Computed values

When V(C4O4)(OH)·3H2O in No. 2 is calculated with r2SCAN+U+rVV10, the electrons per atom (filled shells, O 2p) is 4.9 and the band centre from the valence band top (filled shells, O 2p) is -5.10 eV. We ran r2SCAN on AlBaO8V2 in No. 164 and found that its electrons per atom (filled shells, Ba 5p) is 5.9, its band centre from the Fermi level (filled shells, Ba 5p) is -10.23 eV, its electrons per atom (filled shells, Al 3p) is 0.6, its band centre from the Fermi level (filled shells, Al 3p) is -4.15 eV, its electrons per atom (filled shells, V 3d) is 3.0 and its band centre from the Fermi level (filled shells, V 3d) is -3.05 eV.